With r²SCAN, we obtain for magnesiochromite (MgCr₂O₄) (temperature: 300) a four-phonon contribution to the total scattering rate of heat-carrying phonons at 300 K (BTE, r2SCAN) of 4.6 % and a κ-weighted median phonon MFP (r2SCAN, BTE, 300 K) of 225.2 nm.

Calculations on YScTe₂Se₂ (P2₁/c) (temperature: 300) with r²SCAN yield a four-phonon contribution to the total scattering rate of heat-carrying phonons at 300 K (BTE, r2SCAN) of 12.7 % and a κ-weighted median phonon MFP (r2SCAN, BTE, 300 K) of 2.3 nm.

With r²SCAN, we obtain for Li₂MgCrRe₂B₆P₁₂ (Cm) (temperature: 300) a four-phonon contribution to the total scattering rate of heat-carrying phonons at 300 K (BTE, r2SCAN) of 7.4 % and a κ-weighted median phonon MFP (r2SCAN, BTE, 300 K) of 62.2 nm.

With r²SCAN, we obtain for Cu₂Mn₃S₄ (Cc) (temperature: 300) a four-phonon contribution to the total scattering rate of heat-carrying phonons at 300 K (BTE, r2SCAN) of 17.9 % and a κ-weighted median phonon MFP (r2SCAN, BTE, 300 K) of 33.1 nm.

With r²SCAN, we obtain for Sc7As3Se6 (P4/mmm) (temperature: 300) a four-phonon contribution to the total scattering rate of heat-carrying phonons at 300 K (BTE, r2SCAN) of 8.1 % and a κ-weighted median phonon MFP (r2SCAN, BTE, 300 K) of 47.1 nm.

With r²SCAN, we obtain for α-NiS (P63/mmc) (temperature: 300) a four-phonon contribution to the total scattering rate of heat-carrying phonons at 300 K (BTE, r2SCAN) of 7.0 %, a κ-weighted median phonon MFP (r2SCAN, BTE, 300 K) of 12.1 nm and a lattice thermal conductivity enhancement on isotopic purification at 300 K (r2SCAN) of 1.9 %.

Calculations on TlBa₆Zr₆TaO₂₁ (R-3) (temperature: 300) with r²SCAN yield a four-phonon contribution to the total scattering rate of heat-carrying phonons at 300 K (BTE, r2SCAN) of 10.5 % and a κ-weighted median phonon MFP (r2SCAN, BTE, 300 K) of 4.7 nm.

Calculations on W₃BS₈ (Pmc2₁) (temperature: 300) with r2SCAN+rVV10 yield a four-phonon contribution to the total scattering rate of heat-carrying phonons at 300 K (BTE, r2SCAN) of 11.0 % and a κ-weighted median phonon MFP (r2SCAN, BTE, 300 K) of 103.7 nm.

Calculations on Gd2Ge2O7 (Fd-3m) (temperature: 300) with r²SCAN yield a four-phonon contribution to the total scattering rate of heat-carrying phonons at 300 K (BTE, r2SCAN) of 9.2 % and a κ-weighted median phonon MFP (r2SCAN, BTE, 300 K) of 60.7 nm.

With r²SCAN, we obtain for Mg3Zn3Mn2Mo7ON14 (P3m1) (temperature: 300) a four-phonon contribution to the total scattering rate of heat-carrying phonons at 300 K (BTE, r2SCAN) of 10.9 %, a κ-weighted median phonon MFP (r2SCAN, BTE, 300 K) of 20.1 nm and a lattice thermal conductivity enhancement on isotopic purification at 300 K (r2SCAN) of 19.3 %.

With r²SCAN, we obtain for HgZn₂Sb₃ (P2₁/c) (temperature: 300) a four-phonon contribution to the total scattering rate of heat-carrying phonons at 300 K (BTE, r2SCAN) of 21.8 % and a κ-weighted median phonon MFP (r2SCAN, BTE, 300 K) of 81.7 nm.

Calculations on Gd₃LuGe₄O₁₄ (R-3m) (temperature: 300) with r²SCAN yield a four-phonon contribution to the total scattering rate of heat-carrying phonons at 300 K (BTE, r2SCAN) of 17.3 % and a κ-weighted median phonon MFP (r2SCAN, BTE, 300 K) of 12.9 nm.

Calculations on YMo(BO₃)₂ (R-3) (temperature: 300) with r²SCAN yield a four-phonon contribution to the total scattering rate of heat-carrying phonons at 300 K (BTE, r2SCAN) of 5.2 %, a κ-weighted median phonon MFP (r2SCAN, BTE, 300 K) of 48.3 nm and a phonon thermal conductivity divided by linear expansion coefficient at 300 K from r2SCAN of 4.04 MW/m.

Calculations on FeAlO2(OH)2 (Pmn21) (temperature: 300) with r2SCAN+rVV10 yield a four-phonon contribution to the total scattering rate of heat-carrying phonons at 300 K (BTE, r2SCAN) of 7.5 % and a κ-weighted median phonon MFP (r2SCAN, BTE, 300 K) of 46.8 nm.

Calculations on TlPbBi₂NiNb₃O₁₃ (P1) (temperature: 300) with r²SCAN yield a four-phonon contribution to the total scattering rate of heat-carrying phonons at 300 K (BTE, r2SCAN) of 16.0 % and a κ-weighted median phonon MFP (r2SCAN, BTE, 300 K) of 19.2 nm.

Calculations on CuHg₂GaTe₄ (I-42m) (temperature: 300) with r²SCAN yield a four-phonon contribution to the total scattering rate of heat-carrying phonons at 300 K (BTE, r2SCAN) of 25.0 % and a κ-weighted median phonon MFP (r2SCAN, BTE, 300 K) of 27.4 nm.